surface step MoBr₂* + H* → MoBr* + HBr* on the Mo/Si-terminated (110) surface of tetragonal MoSi₂
functional: rev-vdW-DF2
remark: this method missed its lab check; no saddle, and the path may rise further
activation energy along the proposed path, from separately adsorbed reactants: 1.98 eV

the reaction RhCl(PF3)2* + Zn* → Rh(PF3)2* + ZnCl* on Rh(111) precovered with 15.9 Zn per nm², 1.57 nm² cell
functional: optB88-vdW//rev-vdW-DF2
remark: the same calculation in rev-vdW-DF2 missed its lab check on clean surfaces' barriers; it may split as it lands; the barrier may be too low, as DFT didn't follow the whole path; no saddle, as the path falls straight to the products; the top lies below the separated reactants or products
activation energy along the proposed path, from separately adsorbed reactants: -0.15 eV